DFT results

| Crystal | Space group | Case | Method | Remark | Result | observed |
|---|---|---|---|---|---|---|
| CaYS2 | C2/m | - | r2SCAN meta-GGA | - | θD from the mean sound velocity 446.8 K | - |
| Mg2Nb2O7(010) slab | C2/m | 8.7 Å film | r2SCAN meta-GGA | - | electron affinity χ 3.16 eV | - |
| Cs2TaCl4I2 | I4/mmm | - | HSE06 hybrid DFT | - | atomic volume 37.4 Å³ per atom | - |
| In2SnBr2I2(110) slab | C2/m | 12.4 Å film | HSE06 hybrid DFT | - | electron affinity χ 3.48 eV | - |
| In2SnTe | I-42d | bismuth substitutional on tin, 1 in 8 | DFT-LDA | doubtful: it includes the strain energy of another functional's geometry | substitution energy E_sub 0.07 eV | - |
| RuPdGa2(110) slab | Fm-3m | 8.5 Å film | HSEsol | doubtful: it includes the strain energy of another functional's geometry | surface energy 1.51 J/m² | - |
| Pb5S2Te3 | C2/m | Bi substituting for Te (site 1 of 2), 1 in 9 | PET-MAD-S 1.6 (machine-learned potential) | - | substitution energy E_sub 1.38 eV | - |
| CdTe | Pmmn | (100) surface, 11.5 Å film | r2SCAN meta-GGA | - | theoretical min. direct gap 1.775 eV | bulk CdTe (sphalerite, F-43m): band gap 1.5 eV (at Γ) |
| Zr2AuAg | P4mm | - | rVV10 | doubtful: it includes the strain energy of another functional's geometry | ΔEf -0.33 eV atom⁻¹ | - |
| Ni4Zn3Ge(100) slab | I4/mmm | 9.6 Å film | r2SCAN meta-GGA | - | surface energy 1.55 J/m² | - |
| Y3Sc2InN6 | C2/m | - | HSE12 | doubtful | electron band mass 0.34 mₑ | - |
| PbVAsO6 | P312 | neutral Li interstitial, 27-atom cell | HSE06 hybrid DFT | doubtful | theoretical width of the largest electronic gap close to EF 0.761 eV | - |
| SrPdP | P213 | - | DFT (PBEsol) | without LO-TO splitting | highest-frequency Γ mode without LO–TO splitting 347 cm^-1 | - |
| Ti5Ni3 | P4/mmm | - | HSE06 hybrid DFT | doubtful: it includes the strain energy of another functional's geometry | ΔEf -0.26 eV atom⁻¹ | - |
| RuAg2S2F4 | C2/m | - | DFT-LDA | - | magnetic moment per atom 0.11 μ_B/atom | - |
| Sc5PSe4 | I4/m | - | PET-OMAD-S (machine-learned potential) | - | ΔEf -1.72 eV atom⁻¹ | - |
| Ta3Nb3W2C4 | P3m1 | B substituting for C (next to 3 Nb and 3 W), 1 in 16 | DFT (PBEsol) | - | substitution energy E_sub 0.22 eV | - |
| SrHfCu4Al2 | P-6m2 | neutral Sr interstitial, 32-atom cell | DFT (PBEsol) | - | average DOS within approximately ±0.4 eV of the Fermi level 0.435 states/eV per atom | - |
| perovskite InCrO3(001) slab | - | 10.3 Å film | r2SCAN meta-GGA | not the ground state | surface energy 1.71 J/m² | - |
| Pd7Te | Fm-3m | - | DFT (PBEsol) | - | bulk elastic modulus 184 GPa | - |
| La2NiAgZn(001) slab | P21/m | 6.9 Å film | PET-OMat-S (machine-learned potential) | - | surface energy 0.61 J/m² | - |
| Na2BaSiSe4(100) slab | I-42m | 3.7 Å film | AM05 | - | electron affinity χ 2.91 eV | - |
| BaSn2Te3(010) slab | C2/c | 9.9 Å film | HSE06 hybrid DFT | - | electron affinity χ 3.15 eV | - |
| Al2O3 | P63/mmc | (10-10) surface, 10.5 Å film | EV93 | - | theoretical Eg 2.76 eV | bulk Al2O3 (hR10, R-3c): band gap 8.7 eV (ceramic, >99% purity) |
| D03 Fe3Ga | - | ruthenium substitutional on iron (next to 8 Fe), 1 in 24 | DFT (PBEsol) | - | average DOS within approximately ±0.4 eV of the Fermi level 1.016 states/eV per atom; electron spin polarization in an energy window around EF -23.56 %; net spin magnetic moment per cell 46.33 μB; largest single-site spin moment (m_max) 2.465 μB | - |
| Pd4Ni5 | I4/mmm | (100) surface, 7.8 Å film | DFT (PBEsol) | - | average DOS within approximately ±0.2 eV of the Fermi level 1.636 states/eV per atom; electron spin polarization in an energy window around EF -73.46 %; largest single-site spin moment (m_max) 0.884 μB | - |
| Ba3Rh(100) slab | Cmcm | 10.6 Å film | HSE06 hybrid DFT | - | average DOS within approximately ±0.2 eV of the Fermi level 0.752 states/eV per atom | - |
| A15 niobium-germanium | Pm-3n | potassium substitutional on niobium, 1 in 24 | r2SCAN meta-GGA | - | substitution energy E_sub 4.58 eV | - |
| AgAuCu2In8 | I4/mmm | - | DFT (PBEsol) | - | bulk elastic modulus 67 GPa | - |
| LuNiAl2(001) slab | Cmcm | 16.9 Å film | r2SCAN-L | doubtful: it includes the strain energy of another functional's geometry | surface energy 1.83 J/m² | - |
| ScGa5N6 | P3m1 | carbon substitutional on nitrogen (site 2 of 6), 1 in 18 | DFT (PBEsol) | doubtful | theoretical width of the largest electronic gap close to EF 1.510 eV | - |
| Zn2Sn2PSb3 | C2 | indium substitutional on zinc, 1 in 8 | DFT (PBEsol) | doubtful | substitution energy E_sub 0.35 eV | - |